{"compound": "Hg3 S2 Se1", "space_group": "I-4m2, No. 119", "method": "PBEsol+D3", "remark": "doubtful: it includes the strain energy of another functional's geometry", "E_rel (reference: P-4m2 ordering, 22% unlike pairs) [meV per atom]": 0.868}